First-principles data

Task: estimate the r²SCAN+rVV10 result for an isolated slab of 6 cation layers cleaved from bulk rutile GeO2 (P42/mnm) along the (101) plane (2×1 cell (46 Å²), 1 O on each side, each exchanged for 2 Cl) (remark: not checked against measurements).
Answer: surface stress component parallel to the 8.81 Å lattice vector (positive = tensile) -0.23 N/m, surface stress ⊥ 8.81 Å cell edge (+ tensile, − compressive) 1.17 N/m and surface shear stress magnitude along the 8.81 Å cell vector 0.66 N/m